Calculated properties

1. ordered In0.2Ga0.8As0.2Sb0.8 [Cm], neutral As_i center, relative to the pure elements, supercell of 30 atoms: r²SCAN+D3(BJ)-ATM+SOC (remark: doubtful: it includes the strain energy of another functional's geometry) defect formation energy 2.74 eV
2. MnS2O6F2 [P-3], sheet, 1 layer: r²SCAN+D3(BJ) net moment 0.45 μB per atom
3. IrK2RbH6 [Fm-3m], neutral v_H center, cell size N_atoms = 30: hybrid DFT (HSE06) net spin moment of the cell 1 μB, largest spin moment on one atom 0.342 μB
4. ordered Pb3SnTe1.5S0.5Se2 [Cm]: hybrid DFT (HSE06) calculated band gap 0.77 eV
5. Cu2PdAgHf2 [I4/mmm]: DFT (PBEsol) volume 16.0 Å³ per atom
6. MgHgSe2 [Cm], (010) surface, 10.7 Å film: DFT (PBEsol) electron affinity 4.47 eV
7. InBi3Se6 [Cm], Ge_Bi center (site 1 of 3), substituted fraction x = 1/9: HSE06+D3(BJ) calculated gap between filled and empty levels 0.000 eV
8. Al2Ru3La5 [I213], neutral v_Al center, relative to the pure elements, supercell of 40 atoms: hybrid DFT (HSE06) (remark: doubtful: it includes the strain energy of another functional's geometry) defect formation energy 2.01 eV
9. NiIrSr2O6 [I4/m], La_Sr center, substituted fraction x = 1/8: DFT (r2SCAN) largest spin moment on one atom 1.750 μB
10. Ga3In3As2Sb4 [P3m1]: AM05 calculated gap between filled and empty levels 0.000 eV
11. TlCo2Se2 (101) surface [I4/mmm], 3.6 Å thick film: PBEsol+SOC (remark: doubtful) largest spin moment on one atom 0.513 μB
12. Co6NbTi [Fm-3m], vanadium-on-Ti substitution, substituted fraction x = 1/4: r²SCAN+SOC density of states within about 0.4 eV of the Fermi level 0.929 states/eV per atom